DFT results

one-shot HSE06 on r²SCAN+rVV10 orbitals and geometries predicts that an unsupported 6-cation-layer (100) slab cleaved from ferroelectric o-Hf0.5Zr0.5O2 (Pca21) (polar axis: c, ordering: alternate Hf/Zr planes, surface substitution: O → 2 F, count on each face: 1 per 26 Å² cell) (remark: this method missed its lab check; the k-mesh can miss a band edge) has an ionisation energy (from the bulk band edge, polarization's positive face) of 8.87 eV and an ionisation energy (from the bulk band edge, polarization's negative face) of 9.07 eV. PBEsol on HSE06 geometries gives a vacancy–vacancy defect pair (V_Si–V_Si) in elemental silicon-I (charge +1, spin 1/2, about C2h symmetry, nucleus: Si with 4 Si at 2.35 to 2.38 Å, 3.81 Å from the atom with the most spin, mean of 4 alike) (remark: the ground state is unsure; not the lowest state that a search found) a net spin on the atom (in its Voronoi cell) of 0.015 electrons. HSE06-D3(BJ)//r²SCAN+rVV10 gives the reaction Hf* + F* + SiH4(g) → HfH* + SiH3F(g) at the added Hf atom (originally bonded to 6 F) on HfF4(100) with one added HfF4 unit (1.52 nm² cell) (remark: not checked against measurements) a reaction energy of the ligand's uptake of 0.88 eV. RPBE at r²SCAN's lattice predicts that N at an interstitial site in indium gallium zinc oxide [P2/m, #10] (row-ordered Ga/Zn, charge state 0, C1 symmetry (close to Cs)) has a bond length N-O (at the defect) of 1.352 Å. r²SCAN+rVV10 predicts that the band of the symmetric Si-N stretch of N bonded to Hf and two Si (mixed with the skeletal bend at Si bonded to Cl, Hf and three N; one mode per cell) at the reacting site after the step HfCl4 → HfCl3* + Cl* on clean β-Si3N4(0001) slab (1.5 nm² per periodic cell) (remark: not checked against measurements; the product may have lower forms; less sure, as it couples to atoms that were held) has an infrared intensity (per cell, field normal to the surface) of 130 km/mol. r²SCAN-D4//ωB97X-D3(BJ) predicts that the dissociative (e,2e) reaction of gas-phase ReBr2 leading to neutral ReBr and the Br⁺ ion (remark: not checked against measurements; a ground state's spin is unsure) has a thermochemical threshold energy at 0 K of 15.97 eV. r²SCAN+rVV10 gives the reaction AsH2* + H* → AsH* + H2(g) (elimination from an adsorbed fragment; the group's H leaves with the other site's H) at a threefold atom at the trench's edge and the dimer atom that it bears (Ga-AsH2 and As-H) on otherwise clean GaAs(001)-β2(2×4) (2.55 nm² cell) (remark: the path's product lies well above the lowest) a zero-point correction to the reaction energy (to the separated products) of -0.17 eV. PBEsol (partly with r²SCAN force constants) + T-matrix and Boltzmann transport gives Al-site Cu in alpha-aluminium oxide [R-3c, #167] (off-site Cu, q = -2, direction-averaged, carrier scattering not included) (remark: the same calculation in r2SCAN missed its lab check on dopants that give free carriers; the defect's scattering is probably a little low; may not be converged in the phonon mesh) a threshold defect concentration (lowering the lattice thermal conductivity at 300 K by 10%) of 2.2e+19 cm⁻³ and a threshold defect concentration (lowering the lattice thermal conductivity at 300 K by 50%) of 3.5e+20 cm⁻³. BEEF-vdW on rescaled rev-vdW-DF2 geometries gives the Sn_Co defect at a site 4.0 Å under the (0001) surface of ferromagnetically ordered Co (remark: the same calculation in rev-vdW-DF2 missed its lab check on pure metals) a substitution energy (Sn taken from solid α-Sn, Co returned to ferromagnetic solid Co) of 0.85 eV. r²SCAN+rVV10//rev-vdW-DF2 gives WF2(a) → WF(a) + F(a) on the W(110) facet (remark: the same calculation in rev-vdW-DF2 missed its lab check) an activation barrier from the adsorbed reactant of 0.79 eV. transition-state theory on r²SCAN+rVV10 predicts that the reaction O-TaCl4* + GeH4 → O-TaHCl3* + GeH3Cl (ligand swap with a co-reactant; following O-H* + TaCl5 → O-TaCl4* + HCl; the grafted Ta is bonded to one O and one OH of the surface) on α-cristobalite SiO2(101) terminated by 4.9 non-geminal single silanol groups per nm² (in-plane supercell area 1.63 nm²) (remark: not checked against measurements; the products lie above the transition state) has a log10 of the rate of crossing the barrier in s⁻¹ (from the gas at 1 Torr, per free site, 100 °C) of -9.3, a log10 of the rate of crossing the barrier in s⁻¹ (from the gas at 1 Torr, per free site, 200 °C) of -6.7, a log10 of the rate of crossing the barrier in s⁻¹ (from the gas at 1 Torr, per free site, 300 °C) of -5.0, a log10 of the rate of crossing the barrier in s⁻¹ (from the gas at 1 Torr, per free site, 400 °C) of -3.7, a log10 of the rate constant of crossing the barrier in s⁻¹ (from the adsorbed state, 100 °C) of -3.3 and a log10 of the rate constant of crossing the barrier in s⁻¹ (from the adsorbed state, 200 °C) of -0.1. rev-vdW-DF2 gives a single S dopant replacing a host atom 5.4 Å under the Cu(100) surface (remark: this method missed its lab check on pure metals) a substitution energy (S taken from gaseous H2S minus H2, Cu returned to solid Cu) of 0.48 eV. B2GP-PLYP-D3(BJ)//ωB97X-D3(BJ) predicts that the gas-phase ion-pair formation e⁻ + Ta(NtBu)F3 → Ta(NtBu)F2⁺ + F⁻ + e⁻ (remark: not checked against measurements) has a thermochemical threshold energy at 0 K of 10.89 eV. ωB97X-D3(BJ) predicts that gaseous YCl3(OMe2)⁺ (doublet, cation of: trichloro(dimethyl ether)yttrium) has a largest Cl-Y-O angle of 111 degrees. RPBE//rev-vdW-DF2 gives atomic F adsorbed on Si-terminated tetragonal MoSi2(112) precovered with 14.5 F per nm² (slab cell with a surface area of 1.24 nm²) (remark: the same calculation in rev-vdW-DF2 missed its lab check on clean surfaces; the surface itself rearranges; the layer has a lower arrangement that the search missed; may include a further rebuilding of the surface) an adsorption energy (negative if bound) of -4.20 eV and a change in adsorption energy from the clean surface (positive if weaker) of 1.02 eV. harmonic transition-state theory on rev-vdW-DF2 gives dissociation of adsorbed CFCCHC(CF2)O into CF2CCHCCF* and O* on Al-terminated θ-CuAl2(001) (remark: this method missed its lab check on barriers) a log10 of the forward rate constant in s⁻¹ (200 °C) of 2.0, a log10 of the forward rate constant in s⁻¹ (300 °C) of 4.1, a log10 of the forward rate constant in s⁻¹ (400 °C) of 5.6 and a log10 of the backward rate constant in s⁻¹ (300 °C, per site at unit coverages) of -6.7. r²SCAN-D4//ωB97X-D3(BJ) predicts that the dissociative attachment process e + RuO2I → I⁻ + RuO2 in the gas phase (remark: not checked against measurements) has a thermochemical threshold energy at 0 K of -0.16 eV. scalar-relativistic r²SCAN gives a single gas-phase pair of neutral Sc and Hg atoms (most stable electronic state found within the spin-unrestricted approach) an expectation value of S² (1.3 Å apart) of 3.76, an expectation value of S² (1.4 Å apart) of 3.76, an expectation value of S² (1.5 Å apart) of 3.76, an expectation value of S² (1.6 Å apart) of 3.76, an expectation value of S² (1.8 Å apart) of 3.76 and an expectation value of S² (2 Å apart) of 3.76. transition-state theory on r²SCAN+rVV10 predicts that the reaction N-H* + AlMe2Cl → N-AlMeCl* + CH4 (first ligand exchange) on AlN(10-10) with NH2 on every surface Al and H on every surface N, one per atom (in-plane supercell area 0.93 nm²) (remark: this method missed its lab check on barriers) has a log10 of the rate of crossing the barrier in s⁻¹ (from the gas at 1 Torr, per free site, 400 °C) of 3.3, a log10 of the rate constant of crossing the barrier in s⁻¹ (from the adsorbed state, 100 °C) of -2.7, a log10 of the rate constant of crossing the barrier in s⁻¹ (from the adsorbed state, 200 °C) of 0.6, a log10 of the rate constant of crossing the barrier in s⁻¹ (from the adsorbed state, 300 °C) of 2.7 and a log10 of the rate constant of crossing the barrier in s⁻¹ (from the adsorbed state, 400 °C) of 4.2. LAK on r²SCAN geometries predicts that an O atom (bonded to 2 Ga and 2 Zn; 3.59 Å from the defect) at an O vacancy (charge +2; the missing O was bonded to 1 In and 3 Ga; nearest metals Ga at 2.2 Å, In at 2.3 Å, Ga at 2.5 Å, Ga at 2.6 Å and Ga at 3.0 Å) in amorphous In-Ga-Zn-O (In:Ga:Zn = 1:3:2) (remark: such values missed their lab check; a learned potential made the glass) has a quadrupole coupling C_Q of ¹⁷O of 3.59 MHz. r²SCAN+rVV10 with HSE06 band edges gives B-site vanadium in h-boron nitride (μi = μi(pure element) for every species) (remark: not converged with the cell's size; not checked against measurements) a formation energy with Fermi level in mid gap of 3.99 eV and a most stable charge with Fermi level in mid gap of 0.00 e. binary-encounter-Bethe (BEB) theory on Hartree-Fock orbitals with an ωB97M-V threshold gives gaseous GeMe(NH2)2 (name: diamido(methyl)germanium) (remark: not checked against measurements) a total electron-impact ionization cross section at 50 eV of 11.0 Å², a total electron-impact ionization cross section at 70 eV of 11.6 Å², a total electron-impact ionization cross section at 100 eV of 11.2 Å², a total electron-impact ionization cross section at 200 eV of 8.77 Å², a total electron-impact ionization cross section at 500 eV of 5.09 Å² and a total electron-impact ionization cross section at 1000 eV of 3.07 Å². B2GP-PLYP-D3(BJ)//ωB97X-D3(BJ) gives the gas-phase dissociative ionization e⁻ + Mo(Me-amd)2 → Mo(Me-amd) + Me-amd⁺ (rearranged) + 2 e⁻ (Me-amd: N,N'-dimethylacetamidinato) (remark: not checked against measurements) a thermochemical threshold energy at 0 K of 13.16 eV. CCSD(T)//ωB97X-D3(BJ) predicts that the gas-phase ion-pair formation e⁻ + Hmmp → CH3OCH2C(CH3)OH⁺ + CH3⁻ + e⁻ (parent molecule: 1-methoxy-2-methyl-2-propanol) (remark: not checked against measurements) has a thermochemical threshold energy at 0 K of 9.57 eV.